Calculations on rhombohedral Li2NbBiO6 [R3] (uniaxial strain ∥ [0001]: +1%) with PBE yield a volume per atom of 12.5 Å^3/atom.
Calculations on Au2In3Sb [R3m] (+1% biaxial strain in the (0001) plane) with PBEsol yield a volume per atom of 24.1 Å^3/atom.
Calculations on tetragonal ordered Ga0.5Al0.5P [P-4m2] ((100) plane strained biaxially by -1.6%) with RPBE+D3 yield a volume per atom of 20.4 Å^3/atom.
With SevenNet-0 (machine-learned potential), we obtain for trigonal ordered Mg0.375Zn0.625O [P3m1] a volume per atom of 12.3 Å^3/atom.